First-principles data

## Ca₂YW₂O₈(AsO₄) (I4₁/a)
GW (G₀W₀@r2SCAN) results
theoretical band gap: 6.30 eV

## MgRh₂ (Cm)
r2SCAN meta-GGA results
interband ε2 (3 eV): 12
interband ε2 (5 eV): 5.7

## La4PtAu3 (Pmm2)
r2SCAN meta-GGA results
shear modulus: 17.0 GPa
Young's modulus: 47.3 GPa
Poisson ratio: 0.39
density: 10.3 g/cm³
hydrostatic bulk modulus: 74.1 GPa
universal anisotropy index: 1.1

## Ba₂ZnSn (Fm3̄m)
r2SCAN meta-GGA results
bulk modulus: 27 GPa

## Ba2SbTeSe5 (Cmc21)
r2SCAN+rVV10 results
states at the Fermi level: 0.11 per eV per atom

## UCl4F (I4/m)
HSE06 hybrid DFT results
theoretical least direct gap: 3.65 eV

## K₂CeMgS₄ (P2/m)
r2SCAN+rVV10 results
field gradient Vzz (Ce): 7.85 ×10²¹ V/m²
field gradient's asymmetry (Ce): 0.83
field gradient Vzz (Mg): -0.26 ×10²¹ V/m²
field gradient's asymmetry (Mg): 0.74
quadrupole coupling size (Mg): 1.24 MHz
highest NQR line (Mg): 0.342 MHz

## CsLiTcI₆ (P312)
r2SCAN+rVV10 results
Curie Weiss temperature: -27 K